We ran GGA-PBEsol on monoclinic WP2 (-1.5% uniaxial deformation along [010]) and found that its distance from P to its farthest first-shell neighbor is 2.785 Å and its average transverse strain is 0.288 %.
When Fe4Ba2P3Br3 in Amm2, no. 38 (+3% uniaxial deformation along [100]) is calculated with GGA-PBEsol, the distance from P to its farthest first-shell neighbor is 2.293 Å and the average transverse strain is -1.136 %.
We ran GGA-PBE on In3P2As in Imm2, no. 44 (+3% uniaxial deformation along [100]) and found that its distance from P to its farthest first-shell neighbor is 2.618 Å and its average transverse strain is -0.781 %.
We ran GGA-PBE on Al2Ga6NP7 in Pm, no. 6 (+0.8% equibiaxial strain in (100)) and found that its distance from P to its farthest first-shell neighbor is 2.448 Å and its lattice strain Δd/d0 of the (100) planes is -0.472 %.